r²SCAN-D4//ωB97X-D3(BJ) predicts that gaseous MoCl5(thf)⁺ (singlet, cation of: pentachloro(tetrahydrofuran)molybdenum) has an electronic energy of the triplet relative to the singlet of 0.96 eV.